Task: estimate the HSE06 hybrid DFT result for O vacancy in the vicinity of the a-InGa₃Zn₂O₈/a-HfO₂ interface (1.7 Å into the amorphous InGa3Zn2O8 from interface 2, at a site bonded to 2 Ga + 1 In + 1 Zn) (remark: one site in one model; shallow levels aren't counted; a nearby site is lower; a lower state of another sort isn't counted; a lower structure may be missing).
Answer: stable defect charge from VBM to CBM of amorphous InGa₃Zn₂O₈ 2 e

Task: estimate the r2SCAN-D4/SMD//B3LYP-D4 result for the aqueous cleavage of the Si-Si bond of SiH(OSiH3)(SiH3)-SiH3 (a cluster model of silicon's native oxide) by F⁻ (3 further explicit waters, etchant at 1 mol/L, associative path) (remark: this method missed its lab check; no saddle was found, so a constrained structure stands in for it).
Answer: G(TS1) − G(separated reactants) for Si–F formation at 25 °C 44.2 kJ/mol, ΔG‡ of TS2 (Si–Si scission, 25 °C) measured from the separated reactants 67.3 kJ/mol and Gibbs free energy of TS3 (Si-O bond formation) relative to the separated reactants at 25 °C 69.0 kJ/mol

Task: estimate the BEEF-vdW on rescaled rev-vdW-DF2 geometries result for As in place of one Ni atom 4.2 Å below the Al/Ni-terminated NiAl(110) surface (remark: the same calculation in rev-vdW-DF2 missed its lab check on pure metals).
Answer: substitution energy of As for Ni (As referenced to gas-phase AsH₃ minus 3/2 H₂, Ni to ferromagnetic bulk Ni) 2.02 eV

Q: What does DD-r2SCAN give for a substitutional nitrogen impurity at the oxygen site neighboring a substitutional silicon impurity at the gallium site in indium gallium zinc oxide in P2/m, monoclinic (with its cations ordered, in its lowest form at each charge) (remark: not checked against measurements)?
A: The relaxation volume in charge state +2 with the Fermi level at the valence band maximum is 4.6 Å³, the relaxation volume for q = +2, EF at the CBM is 12.0 Å³, the strain derivative of the defect formation energy, dE_f/dε, for biaxial tension in the (001) plane, q = +2, EF at the VBM is 129 meV/% and the formation energy strain slope, uniaxial tension ∥ [100], q = +2, EF − E_VBM = 0 is 5 meV/%.

Task: estimate the RPBE result for the copper self-interstitial in copper dialuminide in I4/mcm, tetragonal (remark: not checked against measurements).
Answer: effective defect formation energy in the stoichiometric compound at 300 °C 1.01 eV

Task: estimate the RPBE on r2SCAN+rVV10 geometries result for one In atom on free-standing monolayer h-BN with a four-atom hole (one N and its three neighbours) (remark: the same calculation in r2SCAN+rVV10 missed its lab check).
Answer: maximum binding energy over all sites, relative to the free atom (positive = bound) 4.07 eV and ΔE_min (ref. adatom on pristine sheet) -4.18 eV

Task: estimate the ωB97M-V/SMD//B3LYP-D4 result for the Si-O hydrolysis step in acidic wet etching of SiO₂ (modeled by the SiF₃-OSiH₃ cluster) with aqueous H₃O⁺ (3 further explicit waters, etchant at 1 mol/L, associative path) (remark: this method missed its lab check; probably too high, as the hydronium must stay beside the bond).
Answer: Gibbs free energy barrier at 25 °C (largest rise from the reactants or any preceding minimum) 67.0 kJ/mol, log10 of the per-bond transition state theory rate in s⁻¹ at 25 °C in 1 M etchant 1.1 and log10 k_Eyring (second order, per bond, k in L mol⁻¹ s⁻¹, dilute limit, 25 °C) 1.1

Q: What does PBE0-D3(BJ) give for the gas-phase reaction SiH2(CO) → SiH2 + CO?
A: The interatomic distance from silicon to the carbon atom of the leaving ligand in the reactant is 1.867 Å, the Σ(Wiberg-Mayer bond orders) to the leaving ligand is 1.16, the relaxed force constant of the dissociating bond is 211 N/m, the q_Bader(leaving ligand) in the reactant is -0.37 e and the electronic dissociation energy to unrelaxed fragments is 148 kJ/mol.

Task: estimate the ωB97M-V//ωB97X-D3(BJ) result for gaseous NFCl⁻ (in loosely held pieces, anion of: chlorofluoronitrogen) (remark: a ground state's spin is unsure).
Answer: GS spin multiplicity 3

Task: estimate the r2SCAN on r2SCAN+rVV10 geometries result for an N atom (in C8H25N4Zr; bonded to H, 2 C and Zr; donating an H bond to O) of reacted Zr(NMe2)4 (turned into C8H25N4Zr (with H from the slab, on O)) on SiO₂(0001) (α-quartz, 9.7 geminal silanols/nm²) (coverage 0.70 per nm²) (remark: other products may be lower).
Answer: Bader charge on N in the ground state -1.24 e, Q_Bader of N (final state, incl. core-hole charge) -1.23 e and ΔN_Bader of the adsorbate (core-hole state minus ground state, overestimates charge transfer) 0.07

Task: estimate the PBEsol on r2SCAN geometries result for Co on Ti's site in TiAlN2 in I41/amd (an ordered alloy) (remark: not checked against measurements).
Answer: heat of solution of cobalt (references: bulk Co and bulk Ti) 3.90 eV

Q: What does r2SCAN+rVV10//rev-vdW-DF2 give for the reaction Mo((CH3)3CN)(N(CH3)2)* → Mo(N(CH3)2)* + (CH3)3CN* on Si-terminated Mo3Si(110) (remark: this method puts whole depositions too far uphill)?
A: The surface reaction energy ΔE, each adsorbate in its own cell is 0.37 eV.

Q: What does DD-PBE0 on HSE06 geometries give for Ni on Hf's site in monoclinic HfO2 in P21/c (charge -1, spin 1/2, about C1 symmetry, nucleus: Ni with 6 O at 1.86 to 2.22 Å, part of the defect and with the most spin) (remark: transition-metal guests' couplings missed their lab check; the ground state is unsure; much of the isotropic part may be the PAW potential's error; the orbital term is left out, and may be large)?
A: The A_iso(⁶¹Ni) is 47.2 MHz.

Q: What does r2SCAN+rVV10 give for the reaction N-H* + Si(nPr)(OMe)3 → N-Si(nPr)(OMe)2* + MeOH (first ligand exchange) on β-Si3N4(0001) with 6.0 NH2 and 6.0 NH per nm² (1.50 nm² cell)?
A: The zero-point energy correction to the activation energy from the adsorbed state is -0.09 eV, the ZPE contribution to the saddle-point energy relative to the separated reactants is -0.07 eV, the ZPE correction to the adsorption energy of the unreacted adsorbed state is 0.02 eV and the ΔZPE of reaction (separated reactants → separated products) is -0.04 eV.

Task: estimate the r2SCAN meta-GGA result for V_Al-V_Mo divacancy in MoAl₅ in R3̄c, rhombohedral (remark: this method missed its lab check on diffusion in compounds; uses lower magnetic states in which it wasn't relaxed).
Answer: effective defect formation energy in the stoichiometric compound at 300 °C 2.06 eV

Task: estimate the HSE06 hybrid DFT result for a substitutional platinum impurity at the gallium site in CuAu-type GaInAs₂ (net spin 0 μB at charge +1 and 1 μB at charge 0) (remark: the spin is unsure).
Answer: E(+1/0) - E_VBM 0.16 eV and E_CBM - E(+1/0) 0.47 eV

Task: estimate the DFT (PBEsol) result for Pd(111).
Answer: work function φ 5.40 eV

Q: What does r2SCAN+rVV10 give for the reaction HfCl4 → HfCl3* + Cl* at a full inhibitor layer of 2,2,6,6-tetramethyl-3,5-heptanedione (enol) (bound by Hthd → C11H19O2* + ½ H2; 1.3 per nm²), less one molecule per cell, on clean W(110) (1.48 nm² cell) (remark: not checked against measurements)?
A: The ETS relative to the separated reactants is -3.04 eV, the activation energy from the adsorbed state is 0.24 eV, the ΔE‡ shift of the TS level by the inhibitor (inhibited − uninhibited, best site on each) is -0.02 eV and the reaction energy with the products still adsorbed, referenced to the separated reactants is -3.19 eV.

Q: What does r2SCAN+rVV10 give for the reaction EtI → I* + C2H5* (EtI = iodoethane) on non-crystalline Al₂O₃ with 7.2 surface OH groups per square nanometer (1.11 nm² cell) (remark: one patch of a glass that a learned potential made; other bonds change too; the slab has a lower form)?
A: The partial charge of the reacting Al atom at the transition state from Bader analysis is 2.58 e, the partial charge of the reacting O atom at the transition state from Bader analysis is -1.28 e, the partial charge of the reacting C atom at the transition state from Bader analysis is 0.07 e and the partial charge of the reacting I atom at the transition state from Bader analysis is -0.57 e.

Task: estimate the transition-state theory with Eckart tunneling on ωB97M-V//ωB97X-D3(BJ) result for the gas-phase reaction H2O + cyclo[OSiH2OSiH2OSiH2] → HOSiH2OSiH2OSiH2OH (second reactant: a molecular model of a siloxane ring of three Si; surface modeled: silica) (remark: not checked against measurements).
Answer: log10 of the fraction of collisions leading to reaction at 100 °C (high-pressure limit) -18.4, log10 of the fraction of collisions leading to reaction at 200 °C (high-pressure limit) -15.3, log10 of the fraction of collisions leading to reaction at 300 °C (high-pressure limit) -13.3 and log10 of the fraction of collisions leading to reaction at 400 °C (high-pressure limit) -11.8

Q: What does HSE06 hybrid DFT give for one added water molecule (whole or as two hydroxyls) in amorphous In-Ga oxide (In:Ga = 1:2) (at a site beside a void where it rests at charge 0 as two hydroxyls, with O bonded to Ga at 1.97 Å, In at 2.20 Å, In at 2.64 Å, and O bonded to Ga at 1.90 Å, Ga at 1.97 Å, Fermi level at the conduction band minimum, against water vapour) (remark: a learned potential made the glass; not checked against measurements, and a related check on crystals missed; without dispersion; one site in one model)?
A: The defect formation energy, q = 0 is -0.80 eV.

Task: estimate the r2SCAN meta-GGA result for an O atom (bonded to 1 In, 1 Ga and 2 Zn; 3.10 Å from the defect) at an O vacancy holding two H (charge 0; as two H on metals; the missing O was bonded to 3 In and 1 Ga; nearest metals Ga at 1.9 Å, In at 2.3 Å, In at 2.3 Å, In at 2.4 Å and In at 3.5 Å) in amorphous InGaZnO_x (In/Ga/Zn molar ratio 5/1/3) (remark: not checked against measurements; a learned potential made the glass; with the core hole its sign may differ).
Answer: initial-state O 1s core-level binding energy shift relative to the O average in the defect-free film 0.28 eV and O 1s binding energy shift without final-state effects, relative to the same atom in the absence of the defect -0.10 eV

Task: estimate the harmonic transition-state theory on optB88-vdW//rev-vdW-DF2 result for the reaction CH3I* → CH3* + I* on Al-terminated Al3Ti(110) (remark: the same calculation in rev-vdW-DF2 missed its lab check on barriers).
Answer: log10 k_fwd (s⁻¹) at 200 °C 7.3, log10 k_fwd (s⁻¹) at 300 °C 8.2, log10 k_fwd (s⁻¹) at 400 °C 8.8, base-10 logarithm of the per-site reverse rate constant in s⁻¹ at 300 °C and unit coverages -4.0 and log10 of the reactive sticking coefficient at 300 °C -2.9

Q: What does ωB97M-V//ωB97X-D3(BJ) give for gaseous InMe(nBu)⁻ (anion of: butyl(methyl)indium)?
A: The GS spin multiplicity is 1.